DFT results

amorphous In-Ga-Zn-O (In:Ga:Zn = 2:3:1), Ga atom (bonded to 4 O; 3.42 Å from the defect) at an O vacancy with one H 3.4 Å away (charge -1; as H on metal; the missing O was bonded to 2 In, 1 Ga and 1 Zn; the metals nearest to the vacant site are In at 1.5 Å, In at 1.8 Å, In at 2.6 Å, In at 2.8 Å and Ga at 3.4 Å) by HSE06 on r2SCAN geometries (remark: such values missed their lab check; a learned potential made the glass; metals trap two of the electrons, and in HSE06 such forms are almost never as stable as charge +1; the sign means little, as η is near 1) → NQCC C_Q for Ga-71 -15.2 MHz
amorphous In-Ga-Zn-O (In:Ga:Zn = 1:4:1), O atom (bonded to 1 In, 2 Ga and 1 Zn; 2.44 Å from the defect) at an O vacancy holding one H (charge -1; as H on metal; the missing O was bonded to 1 In, 2 Ga and 1 Zn; nearest metals Ga at 1.7 Å, Zn at 2.1 Å, In at 2.3 Å, Ga at 2.6 Å and Ga at 3.4 Å) by LAK on r2SCAN geometries (remark: such values missed their lab check; a learned potential made the glass; metals trap two of the electrons, and in HSE06 such forms are almost never as stable as charge +1; includes a lasting rearrangement of the glass; the sign means little, as η is near 1) → C_Q(¹⁷O) 1.73 MHz